Formula	Space group	Functional	Relative total energy ΔE of the ZrBeSi-type polymorph [meV atom⁻¹]
LaPtSb	F-43m	r2SCAN	-39